First-principles data

r2SCAN+rVV10 run on triclinic Hg₈Zn₃FeSe₁₂ (space group P1) finished: shear modulus = 16 GPa, Young's modulus = 45 GPa
r2SCAN run on tetragonal CaPt₃As (space group P4/nmm) finished: shear modulus = 55 GPa, Young's modulus = 146 GPa
r2SCAN+rVV10 run on orthorhombic Dy₂Se₂S (space group Immm) finished: shear modulus = 29 GPa, Young's modulus = 74 GPa
r2SCAN run on Pd5GeBi (space group P4/mmm) finished: shear modulus = 39 GPa, Young's modulus = 107 GPa
r2SCAN run on tetragonal Ba₁₆Hf₇GeO₃₂ (space group P4/mmm) finished: shear modulus = 61 GPa, Young's modulus = 155 GPa
r2SCAN+rVV10 run on tetragonal BiTh₃Te₂ (space group P4/mmm) finished: shear modulus = 55 GPa, Young's modulus = 136 GPa
r2SCAN+rVV10 run on tetragonal LuAg₂ (space group I4/mmm) finished: shear modulus = 41 GPa, Young's modulus = 107 GPa
r2SCAN+rVV10 run on tetragonal AgHg₂InS₄ (space group I4̄2m) finished: shear modulus = 13 GPa, Young's modulus = 36 GPa